α-cristobalite SiO2(101) with 4.9 single silanols per nm², band of the Si-O stretch of OH bonded to Si (mixed with the bend of OH bonded to Si; motion of the slab's own bonds; 5 modes per cell) at the reacting site before the step O-H* + Ru(EtCp)(dmpd) → O-Ru(EtCp)* + Hdmpd (dmpd = 2,4-dimethylpentadienyl), 1.6 nm² cell by r2SCAN+rVV10 -> mean internuclear distance r of the bonds taking part in the stretch 1.630 Å, Cartesian force constant of the bonded pair projected onto the bond axis 26.4 eV/Å², band composition (share of the assigned motion) 51 %
(0001) surface of β-Si₃N₄ bearing 6.0 NH₂ and 6.0 NH per square nanometer, band of the C-H stretch of CH2 bonded to C and N (mixed with the C-H stretch of CH3 bonded to N; the lower in wavenumber of 2 such; 4 modes per cell) at the reacting site after the step N-H* + Hf(NEtMe)4 → N-Hf(NEtMe)3* + HNEtMe, slab model with a cell area of 1.5 nm² by GGA-PBEsol (remark: the product may have lower forms) -> mean internuclear distance r of the bonds taking part in the stretch 1.119 Å
amorphous InGaZnO4 with 6.9 OH per nm², band of the Zn-O stretch of O bonded to Al and two Zn (2 modes per cell) at the reacting site after the step O-H* + O-AlCl2* → (O)2AlCl* + HCl (earlier: AlCl3 monomer binds at O-H and loses Cl as HCl), 1.2 nm² cell by GGA-PBEsol (remark: one small patch, and a learned potential made the glass; other bonds also changed, which the equation doesn't show; the product may have lower forms) -> mean internuclear distance r of the bonds taking part in the stretch 1.926 Å
2×1-reconstructed (100) face of silicon with each row consisting of identically oriented NH₂–Si–Si–H dimers, band of the antisymmetric Hf-N stretch of N bonded to two C and Hf (mixed with the rock of CH3 bonded to C; rock of CH3 bonded to N; one mode per cell) at the reacting site after the step N-H* + Hf(NEtMe)4 → N-Hf(NEtMe)3* + HNEtMe, slab model with a cell area of 1.2 nm² by rev-vdW-DF2 (remark: the product may have lower forms) -> mean internuclear distance r of the bonds taking part in the stretch 2.066 Å